Formula & Space group & Case & Functional & Remark & Result \\
\hline
gas-phase reaction BEtCl2 → BHCl2 + C2H4 & - & - & transition-state theory on CCSD(T)//PBE0-D3(BJ) & not checked against measurements & common logarithm of the unimolecular rate coefficient in the high-pressure limit (s⁻¹), 200 °C -8.3; common logarithm of the unimolecular rate coefficient in the high-pressure limit (s⁻¹), 300 °C -4.6; common logarithm of the unimolecular rate coefficient in the high-pressure limit (s⁻¹), 400 °C -2.0 \\
bare Pt(111) & - & HfCl4 adsorbed, 1.07 nm² cell & rev-vdW-DF2//r2SCAN+rVV10 & this method missed its lab check on desorption; its electronic state is in doubt & adsorption energy of the intact molecule, negative when bound -1.49 eV \\
tetragonal dimolybdenum nitride & - & crystal structure from r2SCAN & PBEsol + Boltzmann transport with a constant mean free path & the same calculation in r2SCAN missed its lab check; the lattice has imaginary phonons at 295 K in one or more functionals & apparent charge-carrier density from the modulus of the mean Hall constant at 295 K 3.86 ×10²² cm⁻³; Hall mobility per nm of mean free path at 295 K 2.02 cm2/V·s \\
H interstitial in amorphous In-Ga-Zn-O (In:Ga:Zn = 3:1:2) & - & 168-atom cell, configuration 1, Fermi energy at the conduction band edge, ½H2 reference & r2SCAN meta-GGA & a learned potential made the glass; not checked against measurements & defect formation energy at the lowest-energy site, q = +1 -1.55 eV; most-stable-site formation energy (charge -1, only hydridic H counted at -1) 1.10 eV; formation energy of the charge -1 defect at its most stable site as an OH group with two electrons trapped alongside 0.86 eV \\
Cl_Se defect in a free-standing 1T-SnSe2 monolayer & - & - & rev-vdW-DF2 & depends on the cell's size; not checked against measurements & formation enthalpy of the neutral defect with respect to Cl2(g) and Se(s) -1.11 eV \\
Ni(MeCp)2 adsorbed on hydroxylated α-Al2O3(0001), with 15.3 bridging OH per nm² & - & 0.73 intact molecules per nm² & r2SCAN+rVV10 & - & sum of the net atomic Bader charges over the adsorbate 0.00 e; adsorption-induced vacuum level shift 0.07 eV; absolute Hirshfeld spin moment of the adsorbate 2.00 Bohr magnetons \\
iPrOH adsorbed on a free monolayer of h-BN & - & 0.74 intact molecules per nm² & r2SCAN+rVV10 & - & deformation energy of the substrate 0.01 eV; adsorbate strain energy (distortion/interaction analysis) 0.00 eV; interaction energy of adsorbate and substrate frozen in their adsorbed geometries -0.32 eV; adsorption energy contribution from nonlocal vdW correlation -0.20 eV \\
Nb2AlC MAX phase & P63/mmc & r2SCAN structure & r2SCAN + Boltzmann transport with a constant mean free path & this method missed its lab check; so anisotropic that a polycrystal's value can lie far from the mean & ordinary Hall coefficient R0 at 295 K in a weak field parallel to a (negative for electron-like carriers) -3.17 ×10⁻¹⁰ m³/C; low-field ordinary Hall coefficient RH at 295 K for B ∥ c -1.30 ×10⁻¹⁰ m³/C; ordinary Hall coefficient R0 in the weak-field limit at 295 K, averaged over directions (negative for electron-like carriers) -2.55 ×10⁻¹⁰ m³/C \\
Sn7Ir3 & Im-3m, No. 229 & crystal structure from r2SCAN & r2SCAN with spin–orbit coupling & - & G/A (ballistic) across (001) 0.0807 ×10¹⁵ S/m²; G/A (ballistic) across (110) 0.0769 ×10¹⁵ S/m²; G/A (ballistic) across (111) 0.0776 ×10¹⁵ S/m² \\
metal-insulator-metal stack (amorphous HfO2, Ti3AlC(001) electrodes) & - & Ti atom (bonded to 1 C at 2.06 Å, 1 O at 2.42 Å, 2 Al at 2.65 to 2.85 Å and 1 Hf at 2.84 Å; in the electrode's outer plane) in a stack & r2SCAN meta-GGA & one small model of the interface; the stack's own moments are left out & Ti Bader charge (ground state) 0.93 e \\
isolated neutral He–Sc diatomic system & - & lowest-lying state found, measured from the free-atom dissociation limit & scalar-relativistic PBE0 & not checked against measurements & V(r = 3.25 Å) 0.056 eV; V(r = 3.5 Å) 0.030 eV \\
cleavage of the Ge–Si bond by aqueous HF2⁻ in the Ge(SiH3)(OH)2-SiH3 cluster model of SiGe & - & 1 further explicit water, etchant at 1 mol/L, associative path & ωB97M-V/C-PCM//B3LYP-D4 & this method missed its lab check; no saddle was found, so a constrained structure stands in for it; with so few waters the separated reactants lie too high, so the etchant seems too reactive & Gibbs free energy of TS2 (Ge–Si bond cleavage) relative to the separated reactants at 25 °C 124.7 kJ mol⁻¹ \\
elementary step CH3C(N)CHO* + O* → CH3C(N)CO* + OH* on Cu(111) & - & - & r2SCAN+rVV10//rev-vdW-DF2 & the same calculation in rev-vdW-DF2 missed its lab check & Ea relative to separately adsorbed reactants 1.34 eV \\
2H-tungsten disulfide & P6_3/mmc, No. 194 & Er_W & HSE06 + a hydrogenic model with r2SCAN's band mass & the carriers may be the host's own; not checked against measurements; 4f levels left out & (0/-) level relative to the valence band maximum 0.09 eV; (0/-) level's depth below the conduction band minimum 1.50 eV \\
the gas-phase dissociation AlH(iBu) → AlH + iBu & - & - & PBE0-D3(BJ)//ωB97X-D3(BJ) & not checked against measurements & D_0 1.89 eV \\
a regular O atom near the interface of amorphous SiO2 on amorphous InGaZnO4 (model 2) & - & 4.2 Å into the amorphous InGaZnO4 from interface 1, total charge +1, reaction: O-H → H on another O, sought towards the channel's middle & r2SCAN meta-GGA & one path at one site in one model; an end point may not be fully relaxed; not checked against measurements & reaction energy -0.79 eV \\
baddeleyite-type hafnium oxide & - & Ni_i, defects of charge +2 at 1×10²⁰ cm⁻³, 300 K, single-mode relaxation time approximation, no scattering by free electrons or holes & HSE06 (partly with r2SCAN force constants) + T-matrix and Boltzmann transport & the same calculation in r2SCAN missed its lab check on dopants that give free carriers; the defect's scattering is probably a little low; the host's anharmonic force constants fit less well than usual & frequency below which phonons contribute 50% of κL 2.2 THz; MFP below which phonons contribute 50% of the lattice thermal conductivity 41 nm \\
Ga-doped wurtzite Al0.75Sc0.25N with Ga on 16.7% of cation sites & - & fully relaxed, single Al28Sc12Ga8N48 SQS, single domain & GGA-PBEsol & not checked against measurements & elastic stiffness C11 306 GPa; elastic stiffness C12 143 GPa; elastic stiffness C13 124 GPa; elastic stiffness C33 239 GPa; elastic stiffness C44 92 GPa \\
S substituting for Mo at the coincidence interface of tetragonal MoSi2(110) with bcc Ta(110) & - & Mo-site substitution 0.4 Å from the interfacial plane, one impurity atom per 1.06 nm², supercell of 3:7 surface unit cells, 24.7° in-plane rotation, 1.4% and -3.1% strain applied to Ta & r2SCAN meta-GGA & not checked against measurements; an idealized interface, with no sites tried inside the Ta; the solute relaxes over 1 Å off that site & E_seg vs. substitutional solute in bulk MoSi2 (E_seg < 0: segregation favored) -2.84 eV \\
amorphous SiO2 surface at a coverage of 4.1 Si-CH3 groups per nm² & - & surface Si atom (bonded to 4 O; 2.2 Å below the adsorbate-free surface's top heavy atom) beside reacted ClF3 (split into ClF (with no bond to the surface), CH3F (with CH3 from the slab, with no bond to the surface) and F (on Si)), adsorbate coverage of 0.69 per nm² & r2SCAN ΔSCF on r2SCAN+rVV10 geometries & its lab check passed, but had no case like this; one small patch, and a learned potential made the glass; other products may be lower & Si 2p3/2 BE (vs. E_vac of the adsorbate-free surface, one-point calibration to experiment) 108.09 eV; binding energy offset of the silicon 2p3/2 photoemission peak from the substrate's own peak 0.01 eV; initial-state contribution to the Si 2p3/2 core-level shift relative to the substrate peak -0.12 eV; final-state (screening) contribution to the Si 2p3/2 binding energy shift from the substrate line 0.13 eV \\
InGaZnO4 & P2/m & vacancy of Zn, with its cations ordered, net spin 1 μB at charge +1 and 0 μB at charge 0 & HSE06 + one-dimensional multiphonon theory & one charge is never the lowest (negative U); the carrier changes its orbital on the way; from an extrapolated curve; such values missed their lab check badly, and real capture can be far faster & direct NMP hole capture cross section, 300 K, charge state 0 1.6e-14 cm²; direct NMP hole capture cross section, 150 K, charge state 0 2.6e-14 cm²; direct NMP hole capture cross section, 450 K, charge state 0 1.1e-14 cm²; nonradiative hole capture coefficient at 300 K, direct multiphonon emission, for a centre initially in charge state 0 1.3e-07 cm³/s; thermal activation energy of σp near 300 K, hole capture by the defect in charge state 0 -0.02 eV \\
gallium nitride & - & Cu_Ga, charge +1, spin 3/2, about C3v symmetry, nucleus: Ga with 4 N at 1.94 to 1.96 Å, 6.37 Å from the atom with the most spin, mean of 6 alike & HSE06 hybrid DFT & the sign means little, as η is near 1 & ⁶⁹Ga quadrupole coupling constant 2.47 MHz; EFG asymmetry parameter η 0.95 \\
gaseous Ti(NH2)2(NMe2)2 & - & name: diamidobis(dimethylamido)titanium & ωB97M-V//ωB97X-D3(BJ) & not checked against measurements & vertical IE 7.81 eV; first adiabatic ionization energy 6.99 eV; electron affinity E(optimized neutral) − E(optimized anion) 0.43 eV; anion vertical detachment energy 0.99 eV \\
Sr2SnO4 in the Ruddlesden-Popper structure & - & stress-free, space group P42/ncm, the ideal Ruddlesden-Popper cell's axes a ≤ b, single domain at 0 K and fixed strain & r2SCAN+rVV10 with PBEsol's Born charges and ε∞ & - & static dielectric constant ε0 in the a direction 16.3; zero-frequency dielectric constant for E ∥ b 16.3; zero-frequency relative permittivity for E ∥ c 11.1 \\